First-principles data

According to r²SCAN, a (11-20) film of ZrTa2WC4 (about 8 Å thick, with Hf for the outermost Ta) has a density of states within about 0.2 eV of the Fermi level of 0.349 states/eV per atom.
According to r²SCAN, a neutral Zn vacancy in Pd2ZnIn in P4/mmm (32-atom cell) has a density of states within about 0.4 eV of the Fermi level of 0.369 states/eV per atom.
According to r²SCAN, the (101) surface of Ti5Ru4Rh in P4/mmm (12.0 Å film) has a density of states within about 0.2 eV of the Fermi level of 0.656 states/eV per atom.
At the r2SCAN+rVV10 level, a Se dopant on a N site (SeN) in zinc carbodiimide (ZnCN2) in No. 5 (1/16 substitution) shows a substitution energy of 2.62 eV.
At the GGA-PBEsol level, a (110)-oriented surface of Au2BiMg in No. 123 (film thickness 4.8 Å) shows a density of states within about 0.2 eV of the Fermi level of 0.458 states/eV per atom.
At the HSE level, Fe2O3Se2Sm2 in No. 139 shows a net magnetic moment of 2.00 μB/atom.
At the r²SCAN level, a neutral Nb-on-Co antisite in Sr2CoNbO6 in Fm-3m (40-atom cell, from the pure elements) (remark: doubtful: the cells may be in different spin or electronic states, so their differences needn't come from the stated change) shows a formation energy of -3.45 eV.
At the HSE level, a (10-11)-oriented surface of As2O6Ra in No. 162 (film thickness 10.4 Å) shows an electron affinity of 2.87 eV.
According to GGA-PBEsol, a (11-20)-oriented surface of Cu2NiPd in No. 166 (film thickness 6.5 Å) has a density of states within about 0.2 eV of the Fermi level of 1.043 states/eV per atom, a spin polarisation near the Fermi level of -34.21 % and a largest spin moment on one atom of 0.445 μB.
According to HSE, a (100)-oriented surface of GeMg2O8Sn2 in No. 12 (film thickness 5.0 Å) has a mean distance to the nearest neighbour of 1.918 Å, a distance between the film's outermost nuclei of 4.066 Å and a shortest distance between two atoms of 1.874 Å.
At the MS-B86bl level, Ag5Al in Pmmn shows a density of states within about 0.4 eV of the Fermi level of 0.289 states/eV per atom.
At the r²SCAN level, an Ir dopant on an Al site (IrAl) in aluminium diboride (AlB2) in No. 191 (1/24 substitution) shows a density of states within about 0.4 eV of the Fermi level of 0.133 states/eV per atom.
At the DFT-LDA level, a Si dopant on a B site (SiB) in AgBGeO4 in No. 82 (1/4 substitution) shows a theoretical widest gap near the Fermi level of 1.473 eV and a theoretical gap between filled and empty levels of 0.000 eV.
At the BLYP level, D019 Ir3W shows a density of states within about 0.4 eV of the Fermi level of 0.582 states/eV per atom.
According to GGA-PBEsol, a neutral missing Ca atom (VCa) (next to 4 Ca and 12 Pt) in Ca3LaPt8 in No. 156 (supercell of 36 atoms) has a density of states within about 0.4 eV of the Fermi level of 0.584 states/eV per atom.
At the DD-RSH-CAM level, a Se dopant on a vanadium site (Se_V) in CaO5V2 in No. 59 (1/8 substitution) (remark: doubtful) shows a theoretical widest gap near the Fermi level of 3.778 eV.